Calculated properties

gas-phase DI process e⁻ + RuH2(PF3)3 → RuH2(PF3)2⁺ + PF3 + 2e⁻ accompanied by isomerization of the fragment ion; r²SCAN-D4//ωB97X-D3(BJ) (remark: not checked against measurements); thermochemical threshold energy at 0 K: 10.21 eV
gas-phase dissociative electron attachment e⁻ + Ta(NtBu)H → TaH⁻ + NtBu; CCSD(T)//ωB97X-D3(BJ) (remark: not checked against measurements; a ground state's spin is unsure; lacks the spin-orbit correction); thermochemical threshold energy at 0 K: 5.40 eV
the gas-phase dissociative ionization e⁻ + IrF2Cl → IrFCl + F⁺ + 2 e⁻; PBE0-D3(BJ)//ωB97X-D3(BJ) (remark: not checked against measurements); thermochemical threshold energy at 0 K: 20.76 eV
gas-phase electron-impact dissociative ionization MoBr(CO) + e⁻ → Br⁺ + Mo(CO) + 2e⁻; r²SCAN-D4//ωB97X-D3(BJ) (remark: not checked against measurements); thermochemical threshold energy at 0 K: 16.03 eV
gas-phase dissociative electron attachment e⁻ + MoOCl(OtBu) → MoCl(OtBu)⁻ + O; PBE0-D3(BJ)//ωB97X-D3(BJ) (remark: not checked against measurements); thermochemical threshold energy at 0 K: 5.06 eV
gas-phase electron-impact dissociative ionization CBr3I + e⁻ → Br⁺ + CBr2I + 2e⁻; ωB97M-V//ωB97X-D3(BJ); thermochemical threshold energy at 0 K: 13.91 eV
the gas-phase ion-pair formation e⁻ + AlFBr2 → AlFBr⁺ + Br⁻ + e⁻; PBE0-D3(BJ)//ωB97X-D3(BJ) (remark: not checked against measurements); thermochemical threshold energy at 0 K: 9.01 eV
gas-phase dissociative ionization e⁻ + SiCl(OMe)2 → SiCl(OMe) + OCH3⁺ (rearranged) + 2 e⁻; ωB97M-V//ωB97X-D3(BJ) (remark: not checked against measurements); thermochemical threshold energy at 0 K: 9.83 eV
gas-phase dissociative ionization e⁻ + i-C3F7OCH3 → CF3CF(O)CF3⁺ (rearranged) + CH3 + 2 e⁻, parent molecule: heptafluoroisopropyl methyl ether; B2GP-PLYP-D3(BJ)//ωB97X-D3(BJ) (remark: this method's mean absolute error is over its lab check's limit); thermochemical threshold energy at 0 K: 11.60 eV
gas-phase ion-pair formation e⁻ + IrCp(CO)(PMe3) → IrCp(CO)⁻ + PMe3⁺ + e⁻; r²SCAN-D4//ωB97X-D3(BJ) (remark: not checked against measurements); thermochemical threshold energy at 0 K: 9.01 eV
the gas-phase dissociative electron attachment e⁻ + CrO2Br2 → CrOBr2⁻ + O; PBE0-D3(BJ)//ωB97X-D3(BJ) (remark: not checked against measurements; the double hybrid and the other functionals disagree); thermochemical threshold energy at 0 K: 0.59 eV
gas-phase dissociative electron attachment e⁻ + GaCl3(OMe2) → GaCl2(OMe2)⁻ (as loosely held pieces) + Cl; r²SCAN-D4//ωB97X-D3(BJ) (remark: not checked against measurements); thermochemical threshold energy at 0 K: 1.91 eV
gas-phase dissociative electron attachment e⁻ + (SiMe2OMe)2O → (CH3)2SiOSi(CH3)2OCH3 + OCH3⁻, parent molecule: 1,3-dimethoxytetramethyldisiloxane; B2GP-PLYP-D3(BJ)//ωB97X-D3(BJ) (remark: not checked against measurements); thermochemical threshold energy at 0 K: 3.71 eV
the gas-phase dissociative ionization e⁻ + AlMe2(SiMe3) → AlMe(SiMe3) + CH3⁺ + 2 e⁻; ωB97M-V//ωB97X-D3(BJ) (remark: not checked against measurements); thermochemical threshold energy at 0 K: 13.24 eV
the gas-phase dissociative ionization e⁻ + MoHF3 → MoF3 + H⁺ + 2 e⁻; B2GP-PLYP-D3(BJ)//ωB97X-D3(BJ) (remark: not checked against measurements); thermochemical threshold energy at 0 K: 15.96 eV
the gas-phase dissociative electron attachment e⁻ + SbHCl → SbCl + H⁻; B2GP-PLYP-D3(BJ)//ωB97X-D3(BJ) (remark: not checked against measurements); thermochemical threshold energy at 0 K: 1.92 eV
gas-phase dissociative electron attachment e⁻ + CHCl=CHCl → CHClCCl + H⁻, parent molecule: (Z)-1,2-dichloroethylene; CCSD(T)//ωB97X-D3(BJ) (remark: not checked against measurements); thermochemical threshold energy at 0 K: 3.94 eV
gas-phase dissociative electron attachment e⁻ + MoCpH(CO)2 → MoCpH(CO)⁻ + CO; PBE0-D3(BJ)//ωB97X-D3(BJ) (remark: not checked against measurements; a ground state's spin is unsure); thermochemical threshold energy at 0 K: 0.89 eV
gas-phase dissociative attachment (e + MoCl4(NH2) → NH2⁻ + MoCl4); CCSD(T)//ωB97X-D3(BJ) (remark: not checked against measurements; some of this molecule's thresholds have a large triples correction); thermochemical threshold energy at 0 K: 1.53 eV
the gas-phase ion-pair formation e⁻ + butyrolactone → C4H5O2⁺ (SMILES O=C1[CH]CCO1) (rearranged) + H⁻ + e⁻, parent molecule: γ-butyrolactone; ωB97M-V//ωB97X-D3(BJ) (remark: not checked against measurements); thermochemical threshold energy at 0 K: 11.62 eV
Cl⁻ formation from gaseous MoCl(CO) by electron-induced ion-pair dissociation, leaving Mo(CO)⁺; CCSD(T)//ωB97X-D3(BJ) (remark: not checked against measurements); thermochemical threshold energy at 0 K: 7.58 eV
the gas-phase ion-pair formation e⁻ + SiHCl → SiCl⁺ + H⁻ + e⁻; CCSD(T)//ωB97X-D3(BJ) (remark: not checked against measurements); thermochemical threshold energy at 0 K: 9.68 eV
SiFClI⁻ formation by electron attachment to gas-phase SiF2ClI with loss of a neutral fluorine atom; PBE0-D3(BJ)//ωB97X-D3(BJ) (remark: not checked against measurements); thermochemical threshold energy at 0 K: 3.46 eV
dissociative electron capture by gaseous HfOF to give HfO + F⁻; PBE0-D3(BJ)//ωB97X-D3(BJ) (remark: not checked against measurements); thermochemical threshold energy at 0 K: 2.66 eV
gas-phase electron-impact dissociative ionization SiF2 + e⁻ → F⁺ + SiF + 2e⁻; PBE0-D3(BJ)//ωB97X-D3(BJ) (remark: not checked against measurements); thermochemical threshold energy at 0 K: 23.82 eV
gas-phase ion-pair formation e⁻ + AuCl(CNMe) → AuCl⁻ + CNMe⁺ + e⁻, CNMe: methyl isocyanide; r²SCAN-D4//ωB97X-D3(BJ) (remark: not checked against measurements); thermochemical threshold energy at 0 K: 11.93 eV
the gas-phase dissociative electron attachment e⁻ + MoCpMe → MoMe⁻ + Cp; r²SCAN-D4//ωB97X-D3(BJ) (remark: not checked against measurements); thermochemical threshold energy at 0 K: 2.62 eV
the gas-phase ion-pair formation e⁻ + Ru(EtCp)(CO)2 → Ru(EtCp)(CO)⁻ + CO⁺ + e⁻; PBE0-D3(BJ)//ωB97X-D3(BJ) (remark: not checked against measurements); thermochemical threshold energy at 0 K: 15.24 eV
gas-phase ion-pair formation e⁻ + AlMe(NEt2) → Al(NEt2)⁺ + CH3⁻ + e⁻; PBE0-D3(BJ)//ωB97X-D3(BJ) (remark: not checked against measurements); thermochemical threshold energy at 0 K: 9.28 eV
gas-phase dissociative ionization e⁻ + GaMe2(StBu) → GaMe2⁺ + StBu + 2 e⁻; PBE0-D3(BJ)//ωB97X-D3(BJ) (remark: not checked against measurements); thermochemical threshold energy at 0 K: 9.46 eV
reaction CFCl2I(g) + e⁻ → CCl2I⁺(g) + F(g) + 2e⁻; B2GP-PLYP-D3(BJ)//ωB97X-D3(BJ) (remark: this method's mean absolute error is over its lab check's limit); thermochemical threshold energy at 0 K: 12.04 eV
gas-phase dissociative electron attachment e⁻ + ZrEtCl3 → ZrCl3 + C2H5⁻; ωB97M-V//ωB97X-D3(BJ) (remark: not checked against measurements); thermochemical threshold energy at 0 K: 3.04 eV